Computed values

r²SCAN+rVV10 run on a 3-atom Ti cluster on monolayer WS2, unreacted with the surface (remark: this method missed its lab check; rests on an intact structure that is metastable against reacting with the surface) finished: energy of the heaped or upright form less the flat-lying form = 2.83 eV
r²SCAN+rVV10//rev-vdW-DF2 run on SiHCl* → SiCl* + H* on W(110) (remark: the same calculation in rev-vdW-DF2 missed its lab check) finished: E_a from the adsorbed reactant = 0.02 eV
r²SCAN+rVV10 run on vacuum-separated ZrO2 (011) slab containing 6 cation layers and constructed from the monoclinic structure (space group P21/c), before adsorption (remark: not checked against measurements) finished: surface stress along the 5.13 Å cell edge (tensile positive) = -1.45 N/m, surface stress in the in-plane direction orthogonal to the 5.13 Å edge of the surface cell (positive values tensile) = 1.96 N/m, absolute in-plane shear surface stress parallel to the 5.13 Å cell edge = 0.26 N/m
ωB97X-D3(BJ) run on the reactant complex of the gas-phase protolysis CuCl + CH3OH → Cu(CH3O) + HCl, singlet finished: entropy difference ΔS vs. free reactants (298 K, 1 bar) = -129.6 J/(mol K), Hirshfeld charge of the first reactant fragment = -0.21 e
B3LYP-D4/C-PCM run on ZrF3–NHZr(OH)3 molecule in water, reactant, before attack at the bond written as a dash finished: Zr–N distance to the leaving group = 2.007 Å
rev-vdW-DF2 run on Rh(acac)3 adsorbed on Rh(111) precovered with 5.7 CO per nm², 1.57 nm² cell, acac: acetylacetonate (remark: this method missed its lab check on clean surfaces) finished: adsorption energy, with more negative values meaning stronger binding = -2.45 eV, change in adsorbate binding energy from the clean surface (positive = weakened, negative = strengthened) = -0.01 eV
r²SCAN-D4//ωB97X-D3(BJ) run on gaseous FeI2(CO)2, name: dicarbonyldiiodoiron (remark: not checked against measurements; probably a little low, as the bonds to iodine come out too short) finished: vertical electron detachment energy of the anion = 3.23 eV
r²SCAN+rVV10 run on bare Si(111), with adatoms and rest atoms (2×2), surface Si atom (bonded to 3 Si, and to Hf of the adsorbate; 0.3 Å above the adsorbate-free surface's top heavy atom) beside reacted HfCl4 (split into Cl3Hf (on Si) and Cl (on Si)), surface coverage 0.65 nm⁻² (remark: the real surface's full reconstruction is left out; other products may be lower) finished: length of the shortest silicon–silicon bond = 2.45 Å, d_max(Si–Si) = 2.58 Å, substrate–adsorbate bond distance d(Si–Hf) = 2.72 Å